With HSE, we obtain for SrPbH2O2ClBr in P3m1 (ε_[11-20] = -0.8%, uniaxial) a lattice constant a of 4.202 Å, a c-axis lattice parameter of 10.32 Å, a mass per unit volume of 4.699 g/cc, an average distance from each atom to its closest neighbor of 1.826 Å, a shortest Pb–neighbor distance in the first coordination shell of 2.508 Å and a largest Pb–ligand distance in the first coordination shell of 2.522 Å.
With MVS, we obtain for NbWPt6 in P4/mmm a near-Fermi-level density of states (DOS, window half-width ≈ 0.2 eV) of 1.428 states/eV per atom.
With HSE06+D3(BJ), we obtain for C5H7N11O6 in P-1 (at 3 gigapascals) (remark: doubtful: the cell isn't fully relaxed) a calculated bandgap of 3.0 eV.
With PBEsol+DMFT, we obtain for Ni3InSnS2 in R-3m (under biaxial strain of +0.75% in the (0001) plane) a highest long-lived on-site d-electron moment in the paramagnetic (PM) phase of 0.053 μB, a maximum equal-time d-shell moment of 0.983 μB and a quasiparticle mass renormalization of 1.222.
Calculations on C20H14N4 in P-1 (at 1.5 GPa) with HSE06+D3 yield a calculated E_g (direct) of 2.760 eV.
Calculations on Co2Ni2GeSi in P4/mmm with r²SCAN (remark: doubtful: it includes the strain energy of another functional's geometry) yield a formation enthalpy of -0.1 eV atom⁻¹.
With HSE, we obtain for A15 V3Sn in Pm-3n ((111) plane strained biaxially by -1.5%, remaining dimensions unchanged) a near-Fermi-level density of states (DOS, window half-width ≈ 0.2 eV) of 0.811 states/eV per atom, a ΔE vs. the undeformed cell of 7.826 meV atom⁻¹ and an average in-plane stress (σ_xx + σ_yy)/2 (tensile > 0) of -5.916 GPa.
Calculations on Ti4MoCu3 in P4/mmm with PBEsol+DMFT yield a highest long-lived on-site d-electron moment in the paramagnetic (PM) phase of 0.615 μB, a maximum equal-time d-shell moment of 1.750 μB and a quasiparticle mass renormalization of 1.449.
With GGA-PBEsol, we obtain for Mn8Sn in I4/mmm a B_0 of 249 GPa.
Calculations on C10H8N2S in P-1 with TM yield an electron band mass of 2.62 m_e.
With GGA-PBEsol, we obtain for CaLiSeF in P4/nmm a Voigt–Reuss–Hill shear modulus of 33.64 GPa, a polycrystalline Young's modulus (Hill) of 83.86 GPa, an elastic constant C11 of 115.9 GPa, an elastic constant C12 of 21.65 GPa and an elastic constant C13 of 34.15 GPa.
With HSE, we obtain for BeCd3S4 in P-43m (remark: doubtful: it includes the strain energy of another functional's geometry) a formation enthalpy of -0.8 eV atom⁻¹.
With GGA-PBEsol, we obtain for SrTa2O6 (strontium metatantalate) in P4/mmm (under biaxial strain of +1% in the (001) plane) (remark: doubtful) a hole effective mass (harmonic mean over directions) of 1.441 m_e.
With M06-SX, we obtain for CaMn2O5 in Pmmn (ε_[001] = +1%, uniaxial) a calculated bandgap of 2.0 eV.
Calculations on CrCu3 in Pmmn (under biaxial strain of +1% in the (001) plane) with PBEsol+DMFT yield a highest long-lived on-site d-electron moment in the paramagnetic (PM) phase of 3.986 μB and a maximum equal-time d-shell moment of 4.122 μB.
With TM, we obtain for In4NPBi2 in P3m1 (at 4 GPa) a calculated bandgap of 0.0 eV.